DFT results

Bi2Te2Se, sheet, -0.8% biaxial strain in its plane / PBEsol (remark: without LO-TO splitting) / highest optical phonon frequency at Γ 162 cm⁻¹
Ca$_2$OCl$_2$ in Cmmm, orthorhombic / r2SCAN / hole effective mass m$_h$* harmonically averaged over directions 1.533 m0
sulvanite copper niobium sulfide in P-43m, cubic, uniaxial strain ∥ [001]: +2% / LDA / average electron effective mass 1.17 m0
Sr$_3$CuFe$_2$O$_6$ in P4/mmm, tetragonal, +0.8% equibiaxial strain in (001) / PBEsol / electronic density of states near the Fermi level (within about 0.4 eV) 0.419 states/eV per atom / DOS spin polarization near E$_F$ -59.83 % / maximum site-projected spin moment 2.614 μ_B / elastic strain energy 1.476 meV/atom / average in-plane stress (tensile positive) 1.731 GPa